{"compound": "N-terminated rock-salt TaN(111) / CsCl-type NiAl(110) junction", "system": "listed from the bottom up, matched at 11:8 surface cells, strained by up to 1.8%, each crystal's close-packed rows turned from the last one's by 8°", "method": "r²SCAN", "remark": "an idealized interface; a layer is distorted or partly rebuilt", "interlayer spacing (between the lower TaN and the upper NiAl) [Å]": 2.81, "min. interfacial d(N-Al) (bottom TaN to top NiAl) [Å]": 2.83, "min. interfacial d(N-Ni) (bottom TaN to top NiAl) [Å]": 3.05}